Simulation summary

We ran r²SCAN on Ni4SnZr [F-43m] and found that its shear modulus is 71 GPa and its Young's modulus is 188 GPa.